Calculated properties

DFT (r2SCAN) predicts that an O vacancy defect near the interface of an amorphous SiO2 film with a β-Ga2O3(-201) substrate (1.7 Å from interface 2 on the β-Ga2O3 side, 3-fold Ga-coordinated site) (remark: one site in one model; a metastable level in HSE06; includes a wider rearrangement of the stack; the same calculation in HSE06 missed its lab check) has a transition level above valence band of β-Ga2O3 (+1/0) of 1.97 eV.
hybrid DFT (HSE06) predicts that C on O's site with added H near the interface of amorphous Al2O3 on β-Ga2O3(-201) (3.4 Å inside β-phase Ga2O3 from interface #1) (remark: one site in one model; a metastable level; includes a wider rearrangement of the stack; this method missed its lab check) has a transition level above valence band of β-Ga2O3 (+3/+2) of 3.02 eV.